Crystal, Space group, Case, Method, Remark, Result
YZr36Ni11N12 (yttrium zirconium nickel nitride), No. 25, "(010) slab, no spin", r2SCAN, -, surface energy 2.0 J/m^2
Ta3CrC4 (tantalum chromium carbide), No. 221, -, PBEsol, -, site magnetic moment (max.) 1.85 μB; magnetic polarization J 0.28 T; magnitude of the spin polarization at the Fermi level 9 %; energy change from FM to the most stable non-FM ordering 51 meV per magnetic atom
ordered CsRbBa0.5Sr0.5ThO4, No. 3, -, HSE06, -, computed smallest direct gap 4.40 eV; computed band-gap energy (incl. SOC) 4.17 eV
Al2CMgS2, No. 164, -, DD-RSH-CAM, -, computed lowest direct band-to-band transition energy minus band gap in DD-RSH-CAM 1.04 eV
LiNi2Ge2 (lithium nickel germanide), No. 164, (11-20) slab, r2SCAN, "on (11−20), with the saddle 0.27 eV below the gas", r2SCAN E_act for surface dissociation of H2O (gas-phase initial state) 0.00 eV
Li5TlO4 (lithium thallium oxide), No. 59, -, DD-r²SCANH with spin-orbit coupling, -, difference between the lowest direct and fundamental band gaps (E_dir − Eg) in DD-r2SCANH 0.00 eV
F30Li5Nb4Sb, No. 143, -, r²SCAN+rVV10, -, E_form -3.2 eV/atom
Co9S4 (cobalt sulfide), No. 87, -, r2SCAN, -, site magnetic moment (max.) 2.00 μB; magnetic polarization J 0.00 T; magnitude of the spin polarization at the Fermi level 0.00 %; energy change from FM to the most stable non-FM ordering -50 meV per magnetic atom
AlCdInN4Sn, No. 82, -, r2SCAN, -, E_form -0.4 eV/atom
Ag3BiCu3O8 (silver bismuth copper oxide), No. 166, -, r2SCAN, -, site magnetic moment (max.) 0.26 μB; magnetic polarization J 0.04 T; magnitude of the spin polarization at the Fermi level 77 %; energy change from FM to the most stable non-FM ordering 9 meV per magnetic atom
Ca3Li4N6Si2(010), No. 12, -, r²SCAN+rVV10, -, surface energy 1.3 J/m^2
Gd2Pt, Pnma, -, r2SCAN, -, ρ_calc 10.97 g/cc; energy relative to competing phases 10 meV per atom; cohesive energy (E_coh) 5.49 eV/atom; N(EF) 0.85 per eV per atom
MgHfO3 (magnesium hafnium oxide), No. 148, -, r2SCAN, -, computed smallest direct gap 5.64 eV
intermetallic W3Al, No. 129, -, r2SCAN, -, E_form 0.0 eV/atom
Ca24Mg7PtO32, C2/m, -, PBE0, -, total magnetic moment per atom 0.0 μB per atom
AgTa2O6, Pbcn, -, r2SCAN, -, compression modulus 134 GPa